{"compound": "MoAgCu2", "space_group": "Pmm2", "method": "r2SCAN", "electronic DOS in a window of about ±0.2 eV centered on the Fermi energy [states/eV per atom]": 0.708, "average electron speed at the Fermi level [10⁵ m/s]": 3.080, "isotropically averaged Drude plasma energy [eV]": 4.261, "product of resistivity and electron mean free path, averaged over directions [10⁻¹⁶ Ω m²]": 12.28}
{"compound": "monoclinic ZnAgIn2", "space_group": "Pm", "method": "r2SCAN", "electronic DOS in a window of about ±0.2 eV centered on the Fermi energy [states/eV per atom]": 0.304, "Voigt–Reuss–Hill shear modulus [GPa]": 17.10, "Young's modulus E in the Hill approximation [GPa]": 46.64, "isotropically averaged Drude plasma energy [eV]": 8.305, "product of resistivity and electron mean free path, averaged over directions [10⁻¹⁶ Ω m²]": 9.780, "ν_H": 0.364}
{"compound": "D019 titanium trialuminide", "method": "WC", "electronic DOS in a window of about ±0.2 eV centered on the Fermi energy [states/eV per atom]": 0.620}
{"compound": "tetragonal Ga2IrRuY", "space_group": "I-4m2", "method": "BLYP", "electronic DOS in a window of about ±0.2 eV centered on the Fermi energy [states/eV per atom]": 0.368}
{"compound": "Mo3Ir", "space_group": "Pm-3n", "system": "-1% uniaxial strain along [111]", "method": "HSE12", "electronic DOS in a window of about ±0.2 eV centered on the Fermi energy [states/eV per atom]": 0.693, "energy difference ΔE with respect to the unstrained lattice [meV per atom]": 1.341, "uniaxial stress (tension positive) [GPa]": -2.743}
{"compound": "rhombohedral Sn2AuSb", "space_group": "R-3m", "system": "+1% (0001) biaxial strain", "method": "SCAN+rVV10", "electronic DOS in a window of about ±0.2 eV centered on the Fermi energy [states/eV per atom]": 0.474, "average electron speed at the Fermi level [10⁵ m/s]": 9.369, "energy difference ΔE with respect to the unstrained lattice [meV per atom]": 1.185, "avg. in-plane stress (+ = tension) [GPa]": 0.535}
{"compound": "tetragonal CuCdOS", "space_group": "P4/nmm", "system": "+0.75% (100) biaxial strain", "method": "TM", "electronic DOS in a window of about ±0.2 eV centered on the Fermi energy [states/eV per atom]": 0.251}
{"compound": "tetragonal Ag5CdSr", "space_group": "I-4m2", "method": "TM", "remark": "doubtful", "electronic DOS in a window of about ±0.2 eV centered on the Fermi energy [states/eV per atom]": 0.425}
{"compound": "tetragonal ordered Nb0.125Ta0.875", "space_group": "P4/mmm", "method": "SOGGA", "electronic DOS in a window of about ±0.2 eV centered on the Fermi energy [states/eV per atom]": 1.349}
{"compound": "tetragonal CuAgYLa", "space_group": "P4mm", "method": "HSE06", "electronic DOS in a window of about ±0.2 eV centered on the Fermi energy [states/eV per atom]": 0.621, "average electron speed at the Fermi level [10⁵ m/s]": 5.218}
{"compound": "cubic NiPdSb", "space_group": "F-43m", "method": "PBEsol", "electronic DOS in a window of about ±0.2 eV centered on the Fermi energy [states/eV per atom]": 0.638, "average electron speed at the Fermi level [10⁵ m/s]": 6.734, "isotropically averaged Drude plasma energy [eV]": 6.909, "product of resistivity and electron mean free path, averaged over directions [10⁻¹⁶ Ω m²]": 7.237}
{"compound": "tetragonal AuCoP", "space_group": "P4/nmm", "method": "r2SCAN", "electronic DOS in a window of about ±0.2 eV centered on the Fermi energy [states/eV per atom]": 0.665}
{"compound": "tetragonal Cu3MgPd2", "space_group": "P4/mmm", "method": "r2SCAN", "electronic DOS in a window of about ±0.2 eV centered on the Fermi energy [states/eV per atom]": 0.309}
{"compound": "ZrTiNi2Ge4", "space_group": "P4mm", "system": "at 10 GPa", "method": "LDA", "electronic DOS in a window of about ±0.2 eV centered on the Fermi energy [states/eV per atom]": 0.637}
{"compound": "TiPdGe", "space_group": "P-62m", "system": "+1% uniaxial strain along [11-20]", "method": "PBEsol", "electronic DOS in a window of about ±0.2 eV centered on the Fermi energy [states/eV per atom]": 0.528, "energy difference ΔE with respect to the unstrained lattice [meV per atom]": 0.611, "uniaxial stress (tension positive) [GPa]": 1.520}
{"compound": "orthorhombic PbCdAg2S2Se2", "space_group": "Fmm2", "system": "+3.6% [100]/[010] shear strain", "method": "MS2", "electronic DOS in a window of about ±0.2 eV centered on the Fermi energy [states/eV per atom]": 0.089}
{"compound": "Hf3Au", "space_group": "Pm-3n", "method": "r2SCAN", "electronic DOS in a window of about ±0.2 eV centered on the Fermi energy [states/eV per atom]": 0.841}
{"compound": "cubic InZnCu", "space_group": "F-43m", "system": "cell parameters taken from PtZnIn", "method": "r2SCAN", "electronic DOS in a window of about ±0.2 eV centered on the Fermi energy [states/eV per atom]": 0.341, "average electron speed at the Fermi level [10⁵ m/s]": 12.60, "isotropically averaged Drude plasma energy [eV]": 8.671, "product of resistivity and electron mean free path, averaged over directions [10⁻¹⁶ Ω m²]": 8.531}
{"compound": "tetragonal ordered MoGe0.2Si0.8", "space_group": "P4/mmm", "method": "PBEsol", "remark": "doubtful", "electronic DOS in a window of about ±0.2 eV centered on the Fermi energy [states/eV per atom]": 1.070}
{"compound": "orthorhombic Ni4PtMn", "space_group": "Cmmm", "system": "uniaxial ε_[100] = +1.5%, ε_⊥ = 0", "method": "r2SCAN", "electronic DOS in a window of about ±0.2 eV centered on the Fermi energy [states/eV per atom]": 0.734, "spin polarization near the Fermi level [%]": -50.77, "largest on-site spin moment [Bohr magnetons]": 3.839, "energy difference ΔE with respect to the unstrained lattice [meV per atom]": 2.263, "uniaxial stress (tension positive) [GPa]": 4.011}
{"compound": "MoAl5", "space_group": "Amm2", "method": "SOGGA11", "electronic DOS in a window of about ±0.2 eV centered on the Fermi energy [states/eV per atom]": 0.473, "isotropically averaged Drude plasma energy [eV]": 5.571, "product of resistivity and electron mean free path, averaged over directions [10⁻¹⁶ Ω m²]": 11.22}
{"compound": "orthorhombic ordered Zr1.5Hf0.5N", "space_group": "Amm2", "system": "cell parameters taken from Zr3TiN2", "method": "WC", "electronic DOS in a window of about ±0.2 eV centered on the Fermi energy [states/eV per atom]": 0.505}
{"compound": "orthorhombic Pd3CuW2", "space_group": "Pmm2", "system": "cell parameters taken from W2PtPd3", "method": "PBEsol", "electronic DOS in a window of about ±0.2 eV centered on the Fermi energy [states/eV per atom]": 0.577}
{"compound": "tetragonal CuZr4Hf", "space_group": "P4/mmm", "method": "HISS+SOC", "electronic DOS in a window of about ±0.2 eV centered on the Fermi energy [states/eV per atom]": 0.806}